Task: estimate the r2SCAN result for an In atom (bonded to 5 O; to 6 O without the defect; 2.59 Å from the defect) at an O vacancy (charge +2; the missing O was bonded to 4 In; nearest metals In at 2.5 Å, In at 2.6 Å, In at 2.6 Å, In at 2.8 Å and In at 3.3 Å) in In2O3 (amorphous) (remark: not checked against measurements; a learned potential made the glass; without the cell's charged background, about 0.2 eV higher per unit of positive charge; with the core hole its sign may differ).
Answer: initial-state In 1s core-level shift (CLS) from the mean In binding energy in the defect-free film -0.11 eV and In 1s binding energy shift in the initial-state approximation, relative to the same atom without the defect 0.08 eV

Task: estimate the optB88-vdW//r2SCAN+rVV10 result for WCl5 adsorbed on a full inhibitor layer of acetic acid (bound by AcOH + OH* → C2H3O2* + H2O; 5.4 per nm²) on amorphous Al2O3 with 7.2 OH per nm² (1.11 nm² cell) (remark: not checked against measurements; one patch of a glass that a learned potential made; the reference layer relaxed to a lower form; the slab has a lower form).
Answer: energy of molecular adsorption, with negative values meaning bound -1.40 eV

Q: What does harmonic transition-state theory on RPBE//rev-vdW-DF2 give for the step in which adsorbed CHC and adsorbed O react to give adsorbed C2 and adsorbed OH on Cu(111)?
A: The log₁₀(k1/s⁻¹), forward step, per site with θ = 1 for each adsorbed reactant, T = 200 °C is 5.1, the log₁₀(k1/s⁻¹), forward step, per site with θ = 1 for each adsorbed reactant, T = 300 °C is 6.5, the log₁₀(k1/s⁻¹), forward step, per site with θ = 1 for each adsorbed reactant, T = 400 °C is 7.6 and the log10(k_rev/s⁻¹) at 300 °C, per site at unit coverages is 6.9.

Task: estimate the LAK result for In4PdCa (#63) (relaxed using the r2SCAN functional, a the shortest axis and b the longest).
Answer: G/A (ballistic) across (001) 0.442 ×10¹⁵ S/m², G/A (ballistic) across (100) 0.528 ×10¹⁵ S/m², G/A (ballistic) across (010) 0.380 ×10¹⁵ S/m², G/A (ballistic) across (110) 0.524 ×10¹⁵ S/m², G/A (ballistic) across (101) 0.510 ×10¹⁵ S/m² and G/A (ballistic) across (011) 0.446 ×10¹⁵ S/m²